GeSb2Se4 (R3m)
functional: rev-vdW-DF2
cell volume per atom: 26.0 Å³/atom

HfBiCl, isolated sheet, +1% in-plane biaxial strain
functional: PBE
density of electronic states g(E) within roughly 0.2 eV on either side of the Fermi level: 0.595 states/eV per atom
total energy per atom referenced to zero strain: 1.715 meV per atom
avg. in-plane σ2D (tension > 0): 0.987 N/m

CaCoP (I41md)
functional: PBE
cell volume per atom: 17.4 Å³/atom

ordered Mg0.25Zn0.75O (P3m1, No. 156), biaxially strained by -0.5% in the (0001) plane
functional: LDA
cell volume per atom: 11.5 Å³/atom

Pb3Se2Te (P-3m1, No. 164), biaxially strained by +0.75% in the (0001) plane
functional: PW91
remark: without LO-TO splitting
highest phonon wavenumber at q = 0 (without LO–TO splitting): 136 cm-1

beta-HGaO2 (Pmn21, No. 31)
functional: LDA
calculated Eg: 3.27 eV
measured: HGaO2 (α, orthorhombic, Pnma): optical gap = 5.27 eV (direct allowed, sol-gel film on quartz annealed at 300 C, UV-VIS absorption)

Tl2InGaSe4 (I-42m, No. 121), +4.5% [001] uniaxial strain, lateral dimensions fixed
functional: HSE06@PBE
calculated Eg: 1.36 eV

ZrSnS4 (P-3m1), on the lattice of ZrSnSe4
functional: PBE+D3(BJ)
K0: 16 GPa

YSc4N5 (C2/m, No. 12)
functional: r²SCAN
remark: doubtful
average electron effective mass: 0.23 m_e

Al3S4 (Fd-3m, No. 227)
functional: vdW-DF-C09
lowest optical-branch frequency at the BZ center (negative for an imaginary mode): 126.2 cm-1

CuSn3O4 (P4mm, No. 99), biaxially strained by +3% in the (001) plane
functional: vdW-DF-cx
cell volume per atom: 16.8 Å³/atom

Pt8In2Te (P4/mmm, No. 123), (001) plane strained biaxially by -4.5%, remaining dimensions unchanged
functional: PBEsol
average nearest-neighbor distance: 2.661 Å
minimum first-shell distance around Pt: 2.602 Å
maximum first-shell bond length around platinum: 2.785 Å

Pd3Nb2Se8 (Pbam), at 6 GPa
functional: PBEsol
maximum first-shell bond length around palladium: 2.458 Å
relative volume change: -11.87 %

ordered Hg0.25Zn0.75S (P3m1, No. 156)
functional: SCAN
remark: doubtful: it includes the strain energy of another functional's geometry
E_f: -0.76 eV/atom

CdPt7 (Fm-3m, No. 225)
functional: PBEsol
theoretical density: 20.00 g cm⁻³
average nearest-neighbor distance: 2.789 Å
cell parameter a: 7.888 Å
avg. NN distance at the Cd site (12 neighbors): 2.789 Å

Na2HgCl3 (P-3m1)
functional: PET-OMAD-S (machine-learned potential)
cell volume per atom: 23.6 Å³/atom